formula  symmetry  functional  result
Ca2Pt3Zn4In  No. 115  DFT-r2SCAN  bulk modulus 94 GPa
HfNbZn4  No. 216  DFT-r2SCAN  interband ε2 (3 eV) 14; interband ε2 (5 eV) 9.0
PaCoAu  No. 63  DFT-r2SCAN  interband ε2 (3 eV) 21; interband ε2 (5 eV) 11
C12H22N2O3S  No. 7  r2SCAN with spin–orbit coupling  r2SCAN gap with the coupling 3.80 eV
YPt3Si2  No. 12  DFT-r2SCAN  mean Bader charge (Y) 1.85 e; mean Bader charge (Pt) -1.26 e; mean Bader charge (Si) 0.97 e
Sc6AlSn2  No. 189  DFT-r2SCAN  site moments (Al) -0.07 μB; site moments (Sn) -0.06 μB
PdSn  Pnma  DFT-r2SCAN  formation energy -0.51 eV/atom
SrIn2CrF8  P-1  r2SCAN+U  bulk modulus 41 GPa
Ni7Ge  No. 187  DFT-r2SCAN  magnetisation 0.51 T; spin polarisation at Fermi level -72 %
YHgTl  No. 164  DFT-r2SCAN  volume 25.8 Å³/atom
K2RhN2  No. 164  DFT-r2SCAN  mean Bader basin volume (K) 23.1 Å³; mean Bader basin volume (Rh) 36.4 Å³; mean Bader basin volume (N) 15.3 Å³
TaGa2Al  No. 119  DFT-r2SCAN  states at the Fermi level 0.14 per eV per atom
Tl2MgHfO6  No. 146  r2SCAN shifted to the HSE06 gap  computed onset above band gap 0.34 eV; onset of direct absorption at 10 per μm 3.20 eV; direct absorption at 589 nm 0.00 per μm; efficiency of an ideal solar cell 0.5 μm thick by direct absorption 10.5 %
Tl(H2)(SH)  No. 26  r2SCAN+rVV10  nearest neighbours (H–H) 0.75 Å; nearest neighbours (H–S) 1.34 Å; nearest neighbours (Tl–S) 3.05 Å
Eu2FeVO6  No. 14  r2SCAN+U  states at the Fermi level 0.97 per eV per atom
SrMg30ZnO32  P4/mmm  DFT-r2SCAN  mean Bader basin volume (Sr) 13.1 Å³; mean Bader basin volume (Mg) 4.5 Å³; mean Bader basin volume (Zn) 8.4 Å³; mean Bader basin volume (O) 14.3 Å³